DFT results

We ran HSE06 on ZnFe(PO4)2 (P21/m) and found that its calculated E_g (one spin channel) is 3.72 eV.
When Y4GeBiTe2 (P2/m) is calculated with r2SCAN+rVV10, the shear modulus μ is 40.9 GPa, the elastic modulus is 101 GPa, the Poisson ratio is 0.24, the density is 6.43 g/cm³, the modulus of hydrostatic compression is 64.8 GPa and the A^U is 0.86.
We ran r2SCAN+U on V(CO3)2 (I-42d) and found that its conduction-band effective mass is 1.30 m0.
We ran r2SCAN on Mn2Pd4GaSn (R-3m) and found that its formation enthalpy is -0.56 eV per atom.
We ran r2SCAN+rVV10 on C18H18Eu2N2O22 (P-1) and found that its average Bader volume per N atom is 13.2 Å³, its average Bader volume per H atom is 3.0 Å³, its average Bader volume per Eu atom is 14.3 Å³, its average Bader volume per C atom is 7.5 Å³ and its average Bader volume per O atom is 16.0 Å³.
We ran HSE06 on Na6BaO4 (P42/nmc) and found that its calculated E_g is 3.05 eV.
When FrLiNd2O4 (Cmcm) is calculated with r2SCAN shifted to the HSE06 gap (remark: 4f levels left out), the direct absorption onset at α = 1 μm⁻¹ is 4.93 eV, the calculated onset energy in excess of the band gap E_g is 0.42 eV, the direct absorption onset at α = 10 μm⁻¹ is 5.27 eV, the linear absorption coefficient (direct transitions, 589 nm) is 0.00 per μm and the maximum theoretical PV efficiency for a 0.5-micrometer-thick absorber (direct absorption only) is 0.0 %.
When Nb6PdPt (I4/mmm) is calculated with r2SCAN, the n(Nb 4d) per atom summed over filled states is 4.2, the E_F-referenced center of mass of the occupied Nb 4d partial DOS is -2.14 eV, the n(Pd 4d) per atom summed over filled states is 9.2, the E_F-referenced center of mass of the occupied Pd 4d partial DOS is -3.74 eV, the n(Pt 5d) per atom summed over filled states is 8.8 and the E_F-referenced center of mass of the occupied Pt 5d partial DOS is -4.17 eV.
We ran r2SCAN on TaPd6In (P4/mmm) and found that its n(Ta 5d) per atom summed over filled states is 3.6, its E_F-referenced center of mass of the occupied Ta 5d partial DOS is -3.80 eV, its n(Pd 4d) per atom summed over filled states is 9.3, its E_F-referenced center of mass of the occupied Pd 4d partial DOS is -3.46 eV, its n(In 5s) per atom summed over filled states is 1.2 and its E_F-referenced center of mass of the occupied In 5s partial DOS is -6.07 eV.
We ran r2SCAN on Y3GeS2 (P-3m1) and found that its V_zz at the Ge nucleus is 2.40 ×10²¹ V/m², its asymmetry parameter of the electric field gradient at Ge is 0.00, its Ge NQCC (absolute value) is 11.4 MHz, its frequency of the uppermost Ge NQR line is 1.89 MHz, its V_zz at the S nucleus is -1.25 ×10²¹ V/m² and its asymmetry parameter of the electric field gradient at S is 0.00.
We ran r2SCAN+U on Sr2YGaCr2O7 (Ima2) and found that its V_zz at the Sr nucleus is -3.64 ×10²¹ V/m², its asymmetry parameter of the electric field gradient at Sr is 0.91, its Sr NQCC (absolute value) is 26.9 MHz, its frequency of the uppermost Sr NQR line is 4.16 MHz, its V_zz at the Y nucleus is -2.76 ×10²¹ V/m² and its asymmetry parameter of the electric field gradient at Y is 0.20.
When ThGeTe (I4/mmm) is calculated with r2SCAN+rVV10, the lightness (L*) is 69, the CIELAB a* is -2, the colour coordinate b* is -9 and the metric chroma C*_ab is 9.
We ran r2SCAN on CrNiRh6 (P4/mmm) and found that its shortest Cr–Rh distance is 2.66 Å, its shortest Ni–Rh distance is 2.66 Å and its NN Rh–Rh separation is 2.66 Å.
When Hf2MnCo2 (Immm) is calculated with r2SCAN, the average Bader volume per Hf atom is 14.7 Å³, the average Bader volume per Mn atom is 14.2 Å³ and the average Bader volume per Co atom is 16.9 Å³.
We ran r2SCAN on TiNb4Mo (P-3m1) and found that its average Bader volume per Ti atom is 11.3 Å³, its average Bader volume per Nb atom is 18.0 Å³ and its average Bader volume per Mo atom is 20.8 Å³.
We ran r2SCAN on CuGeO3 (P21/c) and found that its largest local spin moment inside an integration sphere is 0.67 μ_B and its altermagnetic stabilisation energy, min E_other − min E_AM is -0.8 meV per magnetic atom.
When Ag3TiF7 (R3m) is calculated with r2SCAN, the pressure derivative of the band gap is -13.3 meV/GPa, the calculated band gap volume deformation potential is 0.93 eV, the calculated direct band gap deformation potential ∂E_g,dir/∂ln V is 0.82 eV and the modulus of hydrostatic compression is 69.7 GPa.
When CdCoSnO4 (Imma) is calculated with r2SCAN+U, the shortest Sn–O distance is 2.04 Å, the shortest Co–O distance is 2.10 Å and the shortest Cd–O distance is 2.16 Å.
We ran r2SCAN+rVV10 on C17H17N3O3 (P-1) and found that its cell volume per atom is 8.8 Å3/atom.
We ran r2SCAN+U on InCr2VO6 (R3) and found that its calculated direct gap E_g^dir is 1.72 eV.
We ran r2SCAN on YZnSi (P63/mmc) and found that its spectral reflectance R(λ) at 450 nm is 41 %, its spectral reflectance R(λ) at 550 nm is 48 %, its spectral reflectance R(λ) at 633 nm is 50 % and its spectral reflectance R(λ) at 650 nm is 50 %.
When CrAsS (Pca21) is calculated with r2SCAN, the Pugh's ratio B/G is 1.48, the compressional wave velocity is 6.14 km s⁻¹, the shear sound velocity is 3.66 km s⁻¹, the average acoustic velocity is 4.05 km s⁻¹, the θ_D is 464 K and the glass limit of κ_lat is 1.1 W/mK.
We ran r2SCAN on Sc2NbRu5B2 (P4/mbm) and found that its average Bader volume per Sc atom is 9.9 Å³, its average Bader volume per Nb atom is 12.9 Å³, its average Bader volume per Ru atom is 17.4 Å³ and its average Bader volume per B atom is 8.0 Å³.
We ran r2SCAN on Zr3Fe4Sn4 (Pnma) and found that its Fermi-level DOS projected onto Zr 4d orbitals (per eV per Zr atom) is 0.59, its Fermi-level DOS projected onto Fe 3d orbitals (per eV per Fe atom) is 0.61, its Fermi-level DOS projected onto Sn 5s orbitals (per eV per Sn atom) is 0.013 and its Fermi-level DOS projected onto Sn 5p orbitals (per eV per Sn atom) is 0.14.
When C14H10Cl3NO4 (C2) is calculated with r2SCAN+rVV10, the n(C 2p) per atom summed over filled states is 2.6, the occupied C 2p band centre relative to the VBM is -5.01 eV, the n(H 1s) per atom summed over filled states is 0.6, the occupied H 1s band centre relative to the VBM is -6.47 eV, the n(O 2p) per atom summed over filled states is 4.7 and the occupied O 2p band centre relative to the VBM is -3.55 eV.
We ran r2SCAN on TiTa2W3 (P4/mmm) and found that its lightness (L*) is 74, its CIELAB a* is 3, its colour coordinate b* is -1 and its metric chroma C*_ab is 3.
When MgZr4Ag (P4/mmm) is calculated with r2SCAN, the average Bader volume per Mg atom is 11.6 Å³, the average Bader volume per Zr atom is 24.1 Å³ and the average Bader volume per Ag atom is 23.6 Å³.
When Sc2MgAg (P4/mmm) is calculated with r2SCAN, the width of the hyperbolic frequency range is 0.00 eV and the mean imaginary dielectric constant ε₂ due to interband transitions at wavelengths of 800 to 2500 nm is 25.
When V(SO4)F (P-1) is calculated with HSE06, the calculated E_g is 2.98 eV.
We ran r2SCAN on ZrPd12Sn3 (P4/mmm) and found that its ρλ along the worst axis is 43.5 ×10⁻¹⁶ Ω m².
When ZnMoN2 (P63mc) is calculated with r2SCAN, the r²SCAN bandgap excluding SOC is 0.07 eV.
We ran r2SCAN+rVV10 shifted to the HSE06 gap on Rb3Sr2UTe6 (C2/m) and found that its calculated onset energy in excess of the band gap E_g is 0.07 eV, its direct absorption onset at α = 10 μm⁻¹ is 1.76 eV, its linear absorption coefficient (direct transitions, 589 nm) is 8.3 per μm and its maximum theoretical PV efficiency for a 0.5-micrometer-thick absorber (direct absorption only) is 29.2 %.